Calculated properties

compound  space group  functional  remark  result
YNi2GeP  I4mm  GGA-PBEsol  -  C33 233.7 GPa; C44 91.07 GPa; Poisson's ratio (Voigt–Reuss–Hill average) 0.281; longitudinal wave speed c_L in a polycrystal 5.920 km s⁻¹; S-wave velocity of the polycrystalline material 3.270 km s⁻¹; elastic Debye temperature θ_D 444.0 K
Mo2HfTaP4  Pmm2  PET-OMAD-S (machine-learned potential)  -  lowest zone-center optical phonon frequency (negative if imaginary) 104.1 1/cm
B-type Sc2O3  C2/m  r²SCAN  -  shortest O–neighbor distance in the first coordination shell 2.035 Å; longest O–neighbour distance in the first coordination sphere 2.525 Å
Sr6S5Te  C2/m  GGA-PBEsol  doubtful  CBM effective mass 0.40 m0